According to PET-MAD-S 1.6 (machine-learned potential), Pb₃Si₃N₈ in #166 has a V/N of 11.7 A^3/atom.
According to PBE, PdPt₂CoSi₄ in #6 (+1% (100) biaxial strain) has a V/N of 14.5 A^3/atom.
According to GFN1-xTB (tight binding), As₂AlB₃N₆ in #156 (under 1 GPa pressure) has a V/N of 10.4 A^3/atom.
At the PBEsol level, SnCdSe2 in R-3m shows a V/N of 24.4 A^3/atom.